First-principles data

Task: estimate the r²SCAN result for Sc-substituted wurtzite AlN (8.33% cation-site substitution) ((0001) film, ε<sub>xx</sub> = ε<sub>yy</sub> = +2%, single SQS cell (Al<sub>44</sub>Sc<sub>4</sub>N<sub>48</sub>)) (remark: not checked against measurements).
Answer: cell parameter a 3.208 angstrom and unit-cell dimension along the c axis 4.922 angstrom

Q: What does r²SCAN+rVV10 give for GaN:Lu (16.7 cat%), layered hexagonal structure with the layers fixed flat (in-plane lattice fixed to that of wurtzite (0001) at +1% biaxial strain, one Ga<sub>40</sub>Lu<sub>8</sub>N<sub>48</sub> special quasirandom structure) (remark: not checked against measurements)?
A: The cell parameter a is 3.298 angstrom and the unit-cell dimension along the c axis is 4.937 angstrom.

Q: What does PBEsol give for zinc-blende-type AlN alloyed with Sc at a cation fraction of 12.5% (relaxed lattice parameters and positions (zero stress), one Al<sub>42</sub>Sc<sub>6</sub>N<sub>48</sub> SQS, no configurational averaging)?
A: The cell parameter a is 4.436 angstrom.

Q: What does PBEsol give for Gd-substituted wurtzite AlN (16.7% cation-site substitution) ((0001) film, ε<sub>xx</sub> = ε<sub>yy</sub> = -3%, single SQS cell (Al<sub>40</sub>Gd<sub>8</sub>N<sub>48</sub>)) (remark: not checked against measurements)?
A: The cell parameter a is 3.137 angstrom and the unit-cell dimension along the c axis is 5.225 angstrom.

Q: What does r²SCAN give for antifluorite dirhodium phosphide?
A: The unit-cell edge length a is 5.5073 angstrom.
Experiment gives Rh2P (Fm-3m) a = 5.516 Å.

Task: estimate the r²SCAN result for NaCl-type GaN with 4.17% Zn and 4.17% Si substitution on the cation sublattice (relaxed lattice parameters and positions (zero stress), one Ga<sub>44</sub>Zn<sub>2</sub>Si<sub>2</sub>N<sub>48</sub> SQS, no configurational averaging) (remark: not checked against measurements).
Answer: cell parameter a 4.212 angstrom

Task: estimate the PBEsol result for tungsten carbide (WC) in P-6m2 (crystallizing in a WC-type lattice).
Answer: unit-cell edge length a 2.899 angstrom and length of lattice vector c 2.828 angstrom
Experiment gives it a = 2.916, c = 2.844 Å (hexagonal).

Q: What does PBEsol give for Al<sub>0.75</sub>Sc<sub>0.25</sub>N:In (8.33 cat%), layered hexagonal structure with the layers fixed flat (relaxed lattice parameters and positions (zero stress), one Al<sub>32</sub>Sc<sub>12</sub>In<sub>4</sub>N<sub>48</sub> SQS, no configurational averaging) (remark: not checked against measurements)?
A: The cell parameter a is 3.437 angstrom and the unit-cell dimension along the c axis is 4.314 angstrom.